First-principles data

compound; symmetry; theory; zero-frequency birefringence at the independent-particle level; zero-frequency IPA refractive index n(0); measured
GeSe; Cmc21; r²SCAN+rVV10 with independent particles and HSE06's gap, at long wavelengths; 0.296; 3.52; GeSe (Pnma): refractive index = 4.25 (at 589 nm)